* oxidative reaction of the HO2⁻ ion with the Ge–Ge linkage of GeH2(GeH3)–GeH3 (a molecular model of germanium) in aqueous medium, 3 further explicit waters, etchant at 1 mol/L, one-step oxidation: ωB97M-V/SMD//B3LYP-D4 (remark: this method missed its lab check; probably too high, as this functional overestimates saddles with a long O-O bond) electronic energy of the transition state relative to the separated reactants (2 Ge-O bonds form, Ge-Ge breaks, O-O breaks and H transfer) 67.8 kJ/mol
* the aqueous oxidation of the Ge-H bond of GeH(GeH3)2-H (a cluster model of germanium) by HO2⁻, 2 further explicit waters, etchant at 1 mol/L, one-step oxidation: ωB97M-V/SMD//B3LYP-D4 (remark: this method missed its lab check; probably too high, as this functional overestimates saddles with a long O-O bond) electronic energy of the transition state relative to the separated reactants (Ge-O forms, H-O forms, Ge-H breaks and O-O breaks) 92.4 kJ/mol
* Ge–Ge bond oxidation in GeH(GeH3)2-GeH3 (a germanium cluster model) by H2O2 in aqueous solution, 3 further explicit waters, etchant at 1 mol/L, one-step oxidation: ωB97M-V/SMD//B3LYP-D4 (remark: this method missed its lab check; probably too high, as this functional overestimates saddles with a long O-O bond) electronic energy of the transition state relative to the separated reactants (2 Ge-O bonds form, Ge-Ge breaks, O-O breaks and 4 H transfers) 128.9 kJ/mol
* aqueous oxidation of the Ge-Ge bond of GeH(GeH3)(SiH3)-GeH3 (a cluster model of SiGe) by HO2⁻, 3 further explicit waters, etchant at 1 mol/L, one-step oxidation: ωB97M-V/SMD//B3LYP-D4 (remark: this method missed its lab check; probably too high, as this functional overestimates saddles with a long O-O bond) electronic energy of the transition state relative to the separated reactants (2 Ge-O bonds form, Ge-Ge breaks and O-O breaks) 65.7 kJ/mol
* oxidation of the Ge–H bond in the germanium cluster model Ge(GeH3)2(OH)-H by HO2⁻ in water, 3 further explicit waters, etchant at 1 mol/L, one-step oxidation: ωB97M-V/SMD//B3LYP-D4 (remark: this method missed its lab check; probably too high, as this functional overestimates saddles with a long O-O bond) electronic energy of the transition state relative to the separated reactants (Ge-O forms, H-O forms, Ge-H breaks, O-O breaks and 2 H transfers) 81.3 kJ/mol
* aqueous oxidation of the Ge-H bond of GeH(GeH3)2-H (a cluster model of germanium) by H2O2 with NH3, 3 further explicit waters, etchant at 1 mol/L, its parts already together, one-step oxidation: ωB97M-V/SMD//B3LYP-D4 (remark: this method missed its lab check; probably too high, as this functional overestimates saddles with a long O-O bond) electronic energy of the transition state relative to the separated reactants (Ge-O forms, H-O forms, Ge-H breaks, O-O breaks and H transfer) 101.5 kJ/mol
* SiGe cluster model Ge(SiH3)(OH)2-H undergoing Ge-H oxidation by aqueous HO2⁻, 3 further explicit waters, etchant at 1 mol/L, one-step oxidation: ωB97M-V/SMD//B3LYP-D4 (remark: this method missed its lab check; probably too high, as this functional overestimates saddles with a long O-O bond) electronic energy of the transition state relative to the separated reactants (Ge-O forms, H-O forms, Ge-H breaks and O-O breaks) 45.5 kJ/mol